Calculated properties

When the (10-10) facet of Ba₆O₁₄Ru₃ in #143 (O-terminated, with O and BaO beneath and, on the other side, O-terminated, with O and Ba beneath) is calculated with r2SCAN, the averaged surface energy E_surf is 0.42 J m⁻² and the mean surface stress (fxx + fyy)/2 (tension positive) is 0.0 N/m.

When the (0 0 1) facet of wolframite-type InO₄V (O-terminated, with O and InV beneath, from the bulk band edges) is calculated with HSE06, the E_vac − E_CBM is 4.61 eV.

We ran r²SCAN+rVV10 on the (1-10) surface of C11H10Cl2CuIN2S2 in P-1 (ending in H over HI) and found that its E_surf is 0.10 J m⁻².

When the H interstitial (Hᵢ) in ordered Mg₀.₅Cd₀.₅Te₀.₇₅Se₀.₂₅ in #5 (growth conditions most conducive to defect formation) is calculated with r²SCAN+rVV10 with HSE06 band edges, the E_form (EF at midgap) is 1.84 eV.

We ran r²SCAN+rVV10 with HSE06 band edges on Sb on Sn's site in Mg2Sn2As3P in C2 and found that its (+/0) donor level above the valence band is 1.21 eV and its (+/0) donor level below the conduction band is 0.28 eV.

We ran HSE06 on migration of the Ru interstitial in zinc blende SZn (charge state 0, unpaired electrons: 2) (remark: this method missed its lab check) and found that its Em (3D) is 0.70 eV.

We ran r²SCAN with HSE06 band edges on a Ba vacancy (V_Ba) in BaCF₂O₃Zn in #176 and found that its number of unpaired electrons in the -1 charge state is 1 and its number of unpaired electrons in the -2 charge state is 0.00.

When C at the N position (C_N) in MgN₂Sn in #122 is calculated with r²SCAN with HSE06 band edges, the ZPL (h⁺ capture at q = -1) is 1.78 eV, the relaxation energy for hole capture in charge state -1 is 0.42 eV, the average phonon energy for hole capture in charge state -1 is 51 meV, the lower bound on the HR factor for hole capture at charge -1 is 8.3, the classical barrier ΔEb for non-radiative hole capture in the -1 charge state is 1.07 eV and the vertical emission energy for radiative hole capture by the -1 state is 1.35 eV.

When La on Hf's site next to Y on Zr's site in HfZrO4 in Pc (an ordered alloy) is calculated with r2SCAN (remark: the host may rearrange around La_Hf(+1)), the binding energy of the complex (positive if bound) for (La_Hf–Y_Zr)⁰ formed from La_Hf⁺ + Y_Zr⁻ is 0.26 eV.

When the (1 0 0) facet of IrSbSe₄ in #12 (Se-terminated, with Se and IrSb beneath) is calculated with r²SCAN+rVV10, the E_surf is 0.16 J m⁻².

We ran r²SCAN+rVV10 on the (10-1) surface of Sb4Se3S3 in P21/m (ending in Se over Se) and found that its E_surf is 0.27 J m⁻².

We ran r2SCAN on the (0 0 1) facet of Al₂BaSi₂ in #63 (Ba-terminated, with Si beneath and, on the other side, Si-terminated, with Al beneath) and found that its averaged surface energy E_surf is 0.89 J m⁻² and its mean surface stress (fxx + fyy)/2 (tension positive) is -0.3 N/m.